Calculations on an ordered monolayer of the carboxylic acid C12H22O2 (R-COOH → RCOO* + ½ H2, R = undec-10-enyl) on bare Co(0001) surface (3.81 molecules per nm², 1 per cell) with optB88-vdW on rev-vdW-DF2 geometries (remark: not checked against measurements; uncertain by about 0.2 μB) yield an adsorbate-induced shift in the spin moment of the FM slab of -0.1 μB per molecule.
Calculations on the recoil ejection of O from the surface of Ru(0001), with a quarter layer of O in hcp hollows (2×2) (kick along the outward normal to the O atom, which has 3 O-Ru bonds to the surface and is outermost, 1.01 nm² cell at 0 K) with PBEsol on r2SCAN geometries (remark: the same calculation in r2SCAN missed its lab check on differences between elements' cohesive energies) yield a neutral O removal energy at frozen geometry of 6.68 eV.
With r2SCAN+rVV10 with HSE06 band edges, we obtain for an arsenic-on-selenium substitution in ordered Mg0.5Zn0.5Se (P-4m2) (an ordered alloy) (remark: a charge may not be stable; an unsure finite-size correction; the host's gap may be too narrow; this method missed its lab check) an E(4+/2+) - E_VBM of 0.07 eV and an E_CBM - E(4+/2+) of 2.87 eV.
With a collision-limit estimate on CCSD(T)//PBE0-D3(BJ), we obtain for the gas-phase reaction Pt(C5Me5)Me3 → PtMe3 + C5Me5 (remark: not checked against measurements) a log10 of the upper limit to the high-pressure-limit rate constant (s⁻¹) at 200 °C of -16.1, a log10 of the upper limit to the high-pressure-limit rate constant (s⁻¹) at 300 °C of -9.7 and a log10 of the upper limit to the high-pressure-limit rate constant (s⁻¹) at 400 °C of -5.2.